First-principles data

PBEsol + Kubo-Greenwood predicts that Re randomly substituted for Al in Al3Sc in Pm-3m, cubic (12.0 defects per 100 lattice sites, i.e. 16% of the Al sublattice, static lattice, directionally averaged) has a residual electrical resistivity of 157 micro-ohm cm and a ρ_res/c (c = defect concentration) of 13 μΩ cm per % of sites.
LDA + Kubo-Greenwood on PBEsol geometries predicts that Sb randomly substituted for Al in CuAl2 in I4/mcm, tetragonal (2.9 defects per 100 lattice sites, i.e. 4% of the Al sublattice, static lattice, directionally averaged) has a residual electrical resistivity of 5.4 micro-ohm cm and a ρ_res/c (c = defect concentration) of 1.9 μΩ cm per % of sites.
r2SCAN + Kubo-Greenwood on PBEsol geometries gives anti-site disordering in RhSi in Pnma, orthorhombic (chemical long-range order 0.50 on a scale from 0 for random to 1 for ordered, stationary atoms, mean over directions) (remark: not checked against measurements; the lattice partly rebuilt itself on relaxing; a cell changed shape, which a film might not allow; not fully relaxed) a residual electrical resistivity of 257 micro-ohm cm.
LDA + Kubo-Greenwood on PBEsol geometries predicts that W54N36O10 with an amorphous structure (prepared by melt quenching, static atoms) (remark: the same calculation in r2SCAN missed its lab check on glasses; a learned potential made the glass) has a ρ_0 of 260 micro-ohm cm.
LDA + Kubo-Greenwood on PBEsol geometries gives Zr3Al with an amorphous structure (prepared by melt quenching, static atoms) (remark: the same calculation in r2SCAN missed its lab check on glasses; a learned potential made the glass) a ρ_0 of 143 micro-ohm cm.